Simulation summary

Compound; Space group; System; Method; Result
Ag₂In₂GeS₆; Cc; neutral In vacancy, 4a site (0.02, 0.41, 0.3), In-rich conditions; r²SCAN; "unrelaxed formation energy 5.62 eV; change of net moment 1 μB"
NbCrP; Pnma; neutral P vacancy, P-rich regime; r²SCAN; "unrelaxed formation energy 5.00 eV; change of net moment -4.5 μB"
LiNbO3-type LiTaO₃; -; neutral Ta vacancy, Ta-rich regime; r²SCAN; "unrelaxed formation energy 20.63 eV; change of net moment 1 μB"
Ba₃Nb₁₆O₂₃; Cmmm; neutral Ba vacancy, 2a site (0, 0, 0), Ba-rich conditions; r²SCAN; "unrelaxed formation energy 5.24 eV; change of net moment 0.0 μB"
LaRh3Si2; Imma; neutral Rh vacancy, site 4c at 0.25 0.25 0.25, Rh-rich; r²SCAN; "unrelaxed formation energy 2.57 eV; change of net moment 0.0 μB"
CaGaN; P4/nmm; neutral Ga vacancy, Ga-rich regime; r²SCAN; unrelaxed formation energy 3.15 eV
SrCaSi; Pnma; neutral Ca vacancy, Ca-rich; r²SCAN; unrelaxed formation energy 3.16 eV
stannite-type Cu₂HgSnSe₄; -; neutral Se vacancy, Se-rich regime; r²SCAN; "unrelaxed formation energy 2.74 eV; change of net moment 0.0 μB"